Simulation summary

Si–O bond cleavage in Si(OSiH₃)(OH)₂-OSiH₃ (a cluster model of SiO₂) by H₃PO₄ in aqueous solution (with 6 extra explicit water molecules and 1 M etchant, via an associative route) was studied in PBE0-D3(BJ)/SMD//B3LYP-D4 (remark: this method missed its lab check), where its Gibbs free energy of the reactant complex relative to the separated reactants at 25 °C equals 19.1 kJ/mol, its Gibbs energy of activation Δ‡G for TS1 measured from the isolated reactants (formation of the Si-O bond, 25 °C) equals 68.8 kJ/mol, its G(first intermediate, adduct) − G(separated reactants) at 25 °C equals 58.4 kJ/mol, its G_rel of the 2nd TS (H transfer, 25 °C, reference: reactants at infinite separation) equals 71.0 kJ/mol, its free energy of intermediate 2 (an adduct) with respect to the isolated reactants at 25 °C equals 64.1 kJ/mol and its G_rel of the 3rd TS (Si-O bond-breaking step, T = 25 °C, zero at isolated reactants) equals 69.6 kJ/mol.
Within r²SCAN ΔSCF, an O atom (neighbours Ga at 1.94 Å (which has 5 O), Zn at 2.09 Å (4 O), In at 2.23 Å (6 O), In at 2.38 Å (6 O)) in non-crystalline In–Ga–Zn oxide with [In]:[Ga]:[Zn] = 1:2:1 (defect-free quenched configuration #7) (remark: not checked against measurements; a learned potential made the glass) is found to have an EB(O 1s) − ⟨EB(O 1s, defect-free film)⟩ of -0.72 eV.
AlBrCl₂ on Al-terminated ZrAl₃(110) with the ZrAl₃-type (D0₂₃) structure was studied in rev-vdW-DF2 (remark: this method missed its lab check), where its E_ads (negative if bound) equals -2.26 eV and its formation energy relative to Al(s), HBr(g), HCl(g) and H₂(g) equals -5.26 eV.
Within r²SCAN, oxygen vacancy with incorporated nitrogen near the interface between amorphous Al₂O₃ and the amorphous InGaZnO₄ beneath it (d_int = 6.6 Å (in a-InGaZnO₄, from interface #2)) (remark: one site in one model; a metastable level in HSE06; the glass itself may hold the carrier; the defect moves or rebonds away from this site; includes a wider rearrangement of the stack; an unsure charge correction; its depth differs with its charge; the same calculation in HSE06 missed its lab check) is found to have a thermodynamic transition level ε(+3/+2) relative to the valence band maximum of amorphous InGaZnO₄ of 1.26 eV.
the reaction Mo((CH3)3CN)2(N(CH3)2)2* → Mo((CH3)3CN)2(N(CH3)2)* + N(CH3)2* on Si-terminated tetragonal MoSi2(112) precovered with 4.8 Cl per nm² (1.65 nm² cell) was studied in harmonic transition-state theory on r²SCAN+rVV10//rev-vdW-DF2 (remark: the same calculation in rev-vdW-DF2 missed its lab check on clean surfaces' barriers; the surface itself rearranges; the layer rearranges into a higher form than its reference, and a lower one may exist; any barrier to entering the layer is left out; may be too fast, as any rise to the separated fragments isn't counted), where its log10 of the reactive sticking coefficient at 300 °C, neglecting site blocking by the layer equals -4.3.
Within HSE06, an O dangling bond (backed by one Si) with added OH near the interface of SiO2 on Si(001) (model 2) (3.8 Å into the amorphous SiO2 from interface 2) (remark: one site in one model) is found to have a net spin magnetic moment in charge state 0 of 0.00 Bohr magnetons.
Within binary-encounter-Bethe (BEB) theory on G0W0 levels//ωB97X-D3(BJ), gaseous Ni(CNMe) (name: (methyl isocyanide)nickel) (remark: not checked against measurements) is found to have a total electron-impact ionization cross section at the peak of 13.5 Å² and an electron energy at which the ionization cross section peaks of 88 eV.
Within PBEsol ΔSCF on r²SCAN+rVV10 geometries, a surface Cu atom (bonded to 8 Cu, and to C of the adsorbate; 0.1 Å above the adsorbate-free surface's top heavy atom; one of 2 alike) beside reacted MgCp2 (split into C5H5Mg (on Cu) and C5H5 (on Cu)) on Cu(100) (clean surface) (at a coverage of 0.99/nm²) (remark: its lab check passed, but had no case like this; other products may be lower) is found to have a Cu 2p3/2 binding energy (referenced to the Fermi level, calibrated to one measured line) of 932.65 eV and a copper 2p3/2 core-electron binding energy shift (ΔCEBE) from the same level in the substrate of -0.16 eV.
La,P-codoped polar orthorhombic Hf₀.₅Zr₀.₅O₂ (Pca2₁) with 3.12% La and 3.12% P on the cation sites (σ = 0, Hf₁₅Zr₁₅LaPO₆₄ SQS (one configuration), homogeneous P reversal through Pbcm, O anions traversing the metal planes) was studied in HSE06 on r²SCAN+rVV10 geometries, where its calculated bandgap energy (at the transition state) equals 5.36 eV.
Within r²SCAN-D4//ωB97X-D3(BJ), the gas-phase protolysis Sc(Me-amd)3 + HI → Sc(Me-amd)2I + HMe-amd (HMe-amd: N,N'-dimethylacetamidine, Me-amd: N,N'-dimethylacetamidinate) (remark: the same calculation in ωB97M-V missed its lab check on transition metals' reaction enthalpies) is found to have an enthalpy change of the reaction at 298 K of -44.4 kJ/mol.
Within r²SCAN+rVV10 on rev-vdW-DF2 geometries, an ordered monolayer of the sulfonic acid C8H18O3S (R-SO3H → RSO3* + ½ H2, R = octyl) on unmodified tantalum (110) (grafting density 3.72 molecules/nm², 2 per simulation cell) (remark: not checked against measurements) is found to have a grafting energy per molecule from the vapour onto the ungrafted surface (favourable when negative) of -3.31 eV and a Φ_bare of 5.01 eV.
A Cl atom (in Cl2MoO; bonded to Mo, and to Si of the surface) of reacted MoOCl4 (split into Cl2MoO (on Co and Si), Cl (on Si) and Cl (on Co and Si)) on CoSi₂(111) (bare, Si-Co-Si termination) (at a coverage of 0.91/nm²) was studied in r²SCAN on r²SCAN+rVV10 geometries (remark: other products may be lower), where its Bader effective charge of chlorine in the ground state equals -0.68 e, its net Bader charge of the core-ionized chlorine atom, core-hole charge included equals -0.07 e and its Bader electrons gained by the adsorbate upon core-hole creation (overestimates the charge transfer) equals 0.58.
Within RPBE ΔSCF on r²SCAN+rVV10 geometries, an O atom (bonded to Ti of the surface; accepting an H bond from O) of reacted H2O2 (split into O (on Ti) and H2O (with no bond to the surface)) on (111) surface of TiN with a full NH overlayer where the next nitrogen layer would lie (at a coverage of 1.08/nm²) (remark: its lab check passed, but had no case like this; an idealized termination; other products may be lower) is found to have an O 1s binding energy (referenced to the Fermi level, calibrated to one measured line) of 529.32 eV.
Re migration by the vacancy mechanism in PtAl2 in Fm-3m (on Al's site, paired with a vacancy of Al, rich limits set by the pure elements or spontaneous vacancies, ignoring other compounds) was studied in PBEsol on r²SCAN geometries (remark: the same calculation in r2SCAN missed its lab check; a structure wasn't relaxed in its final electronic state; diffusion in real samples may be far faster), where its Q with thermal equilibrium vacancies (Pt-rich limit) equals 2.87 eV and its Q with thermal equilibrium vacancies (Al-rich limit) equals 4.17 eV.
A Cl atom (in ClMoO2; bonded to Mo) of the adsorbed product of the step C-H* + MoO2Cl2 → C-MoO2Cl* + HCl on diamond(111), with one H on each top C atom (coverage 1.14 per nm²) was studied in r²SCAN ΔSCF on r²SCAN+rVV10 geometries (remark: not checked against measurements; the product may have lower forms; less sure, as electrons probably drifted into a level that the hole pulls down), where its Cl 2p3/2 binding energy shift relative to Cl bonded to Mo in gas-phase MoO₂Cl₂ equals -3.12 eV and its final-state relaxation contribution to the Cl 2p3/2 chemical shift from chlorine bonded to molybdenum in the free MoO₂Cl₂ molecule equals -1.67 eV.
Within r²SCAN, a complex of interstitial Li and a Sr atom occupying a Hf lattice site in monoclinic HfO₂ in P2₁/c, #14 (μ_tot(q = 0) = 1 μB, μ_tot(q = -1) = 0 μB, q = -1 in a metastable atomic configuration) (remark: one charge is never the lowest (negative U); such energies were too low in their lab check) is found to have an Eem for electron capture at q = 0 (vertical, if radiative) of 2.81 eV.
Ga on As's site next to interstitial H in zinc-blende GaAs in F-43m (net spin 1 μB at charge 0 and 0 μB at charge -1) was studied in DD-r²SCAN (remark: from an extrapolated curve; such barriers missed their lab check, and real ones can be far lower), where its classical hole trapping barrier from configuration-coordinate potential energy curves, defect charge -1 before capture equals 0.22 eV.
Substitutional Ru on the Si site at the 90° Shockley partial dislocation in cubic Si in Fd-3m, #227 (Burgers vector 1/6⟨112⟩, line along ⟨110⟩, glide plane (111), core structure: glide set, with the double-period reconstruction, one defect per 15.4 Å of line) was studied in r²SCAN, where its dNN(Ru) at the dislocation core, q = -1 equals 2.25 Å, its Loewdin partial charge of the ruthenium atom at the dislocation core, for overall defect charge -1 equals 0.15 e, its Hirshfeld μ(Ru), core site, charge state -1 equals 0.44 Bohr magnetons, its separation between the most favourable binding site and the centre of the dislocation core in charge state -1 equals 0.1 Å and its excess Voronoi volume, in the undecorated dislocation core, of the lowest-energy site for defect charge -1 equals 2.3 %.
a single Zn adatom at an A step (with a square microfacet) of Re(0001) was studied in transition-state theory on RPBE with r²SCAN+rVV10's prefactor (remark: the same calculation in r2SCAN+rVV10 missed its lab check on barriers), where its ledge-diffusion hop rate per path along the step bottom at 25 °C equals 600000 s⁻¹, its ledge-diffusion hop rate per path along the step bottom at 100 °C equals 1.5e+07 s⁻¹, its ledge-diffusion hop rate per path along the step bottom at 250 °C equals 6e+08 s⁻¹ and its ledge-diffusion hop rate per path along the step bottom at 400 °C equals 4.6e+09 s⁻¹.
Within PBEsol, polar orthorhombic (Pca21) HfO2 with Ce on 12.5% of the cation sites (clamped to the polar phase's (111) plane at 0% biaxial strain, in its own lowest orientation, one quasi-random Hf28Ce4O64 cell) (remark: not checked against measurements) is found to have an energy difference from the polar Pca2_1 film, E − E_film(Pca2_1) of 0.0 meV per formula unit.
Within rev-vdW-DF2, the band of the antisymmetric deformation of CH3 bonded to Si (6 modes per cell) at the reacting site before the step O-SiMe3* + SiH(NMe2)3 → O-SiH(NMe2)2* + SiMe3(NMe2) (earlier: SiMe3(NMe2) binds at O-H and loses NMe2 as HNMe2) on α-cristobalite SiO₂(101) surface with 4.9 single silanol groups per nm² (supercell cross-section 1.6 nm²) (remark: not checked against measurements) is found to have a surface-normal component of the infrared intensity per cell of 8.1 km/mol.
a 3-atom Ti cluster on bare RuAl(110) (lowest form found, unreacted with the surface) was studied in PBEsol (remark: the same calculation in r2SCAN+rVV10 missed its lab check), where its Eb = [n E_adatom/slab − E_cluster/slab − (n − 1) E_slab]/n equals -0.23 eV, its binding energy of one atom to the rest of the adsorbed cluster, relative to an isolated adatom (positive if bound) equals -0.46 eV, its formation energy per atom with respect to bulk metal equals -0.52 eV and its average binding energy per atom of the supported cluster, free-atom reference (positive = bound) equals 6.34 eV.
Within CCSD(T) with measured sublimation enthalpies and rev-vdW-DF2's formation energy of the solid, the reaction 31 Ni(acac)2(g) + 12 SiHCl3(g) + 43 H2(g) → Ni31Si12(s) + 62 CH2CCHCCH(g) + 36 HCl(g) + 124 H2O(g) (acac: acetylacetonate) is found to have a ΔHr at 298 K of 215.07 eV.
Within HSE06, an O vacancy decorated with H and F near the interface of amorphous HfO₂ on amorphous SiO₂ (d_int = 1.2 Å (in a-HfO₂, from interface #1)) (remark: one site in one model) is found to have a net spin magnetic moment in charge state +2 of 0.00 Bohr magnetons.
S on P's site next to a vacancy of Ga in zinc-blende GaP in F-43m (charge -2, atom: P with 3 Ga at 2.31 to 2.32 Å, 2.1 Å from the defect) was studied in r²SCAN, where its ground-state partial charge on phosphorus from Bader analysis equals -0.68 e and its Bader charge difference Δq of P (defective minus pristine crystal) equals 0.12 e.
An O atom (neighbours In at 2.05 Å (which has 6 O), In at 2.12 Å (6 O), In at 2.17 Å (6 O), In at 2.65 Å (5 O); 2.75 Å from the defect) at an O vacancy (charge 0; the missing O was bonded to 2 In and 1 Ga; nearest metals In at 1.6 Å, Ga at 1.7 Å, In at 2.6 Å, In at 3.3 Å and In at 3.6 Å) in amorphous In-Ga oxide (In:Ga = 2:1) was studied in r²SCAN with half a core hole (remark: such values missed their lab check; a learned potential made the glass), where its shift in the O K-edge absorption threshold with respect to the same atom without the defect equals -0.45 eV and its ΔE_centroid (O K-edge XAS, relative to the same atom without the defect) equals -0.13 eV.
The reaction Sn-O + NH3 → Sn-NH2 + H-O of one molecule with one Sn-O bond in SnO₂ (amorphous) (unreacted network without the molecule, at one low-product-energy Sn–O bond of 2.04 Å, attacked Sn with 6 O neighbours, leaving O with 2 Sn neighbours, bond angle 141° to it at the leaving O) was studied in r²SCAN+rVV10 (remark: a learned potential made the glass), where its net Bader charge of the tin atom under attack equals 2.59 e and its atoms-in-molecules (AIM) net charge of the leaving oxygen equals -1.24 e.
Within ωB97X-D3(BJ), the reactant complex of the gas-phase ligand exchange WO2Cl2 + Al(N(CH3)2)3 → WO2(N(CH3)2)Cl + Al(N(CH3)2)2Cl (spin multiplicity 1) is found to have a W-Cl internuclear distance for the bond broken in going from reactants to products of 2.32 Å, a Mayer bond index of the W-Cl bond that the reaction cleaves of 1.04, an Al-N internuclear distance for the bond broken in going from reactants to products of 2.00 Å, a Mayer bond index of the Al-N bond that the reaction cleaves of 0.54, a distance between the W and N atoms that become bonded in the reaction of 2.14 Å and a W-N Mayer bond order (bond formed by the reaction) of 0.70.
Within RPBE on rescaled r²SCAN geometries, (100) cleavage through a layer of substitutional Ag on Mo sites in cubic Mo in Im-3m, #229 (2.52 Ag atoms/nm² (1 per 4 primitive surface cells), charge-neutral supercell, cleaved between atomic layers 1.58 Å apart) (remark: not checked against measurements; may be of another magnetic state) is found to have a change in rigid work of separation per Ag atom relative to the pure crystal of -2.77 eV, an ideal cleavage strength (rigid separation, estimated at the opening where the r2SCAN stress peaks) of 31.5 GPa and a peak traction change Δσ_max/σ_max,0 relative to the pure crystal (estimated at the r²SCAN peak opening) of -15.1 %.
Within LAK on r²SCAN geometries, a Ga atom (bonded to 5 O; 2.69 Å from the defect) at interstitial H (charge -1; as a hydroxyl; nearest metals Ga at 2.4 Å, Ga at 2.7 Å, Ga at 2.7 Å, In at 2.7 Å and In at 2.8 Å) in non-crystalline In–Ga–Zn oxide with [In]:[Ga]:[Zn] = 1:3:2 (remark: such values missed their lab check; a learned potential made the glass; metals trap two of the electrons, and in HSE06 such forms are almost never as stable as charge +1) is found to have a ⁷¹Ga QCC (C_Q) of -14.3 MHz.
the reaction C2H2* → CHC* + H* on Al/Rh-terminated RhAl(110) precovered with 15.8 Al per nm² (1.01 nm² cell) was studied in rev-vdW-DF2 (remark: the surface itself rearranges), where its length of the breaking C-H bond in the transition state equals 1.80 Å, its imaginary frequency of the transition state (magnitude, rigid slab) equals 831 cm⁻¹ and its ZPE(TS) − ZPE(reactant state) equals -0.16 eV.
Within r²SCAN, an In atom (bonded to 6 O; 3.92 Å from the defect) at two interstitial H from a split H2 (charge 0; as one H on metal and a hydroxyl; the metals nearest to either H are In at 1.8 Å, Ga at 2.3 Å, In at 2.7 Å, In at 2.7 Å and In at 2.8 Å) in amorphous In-Ga mixed oxide with a molar In-to-Ga ratio of 1:1 (remark: not checked against measurements; a learned potential made the glass; with the core hole its sign may differ) is found to have an initial-state ΔBE(In 1s) vs. the In mean in the defect-free film of 0.21 eV and an initial-state ΔBE(In 1s) vs. the same atom without the defect of 0.00 eV.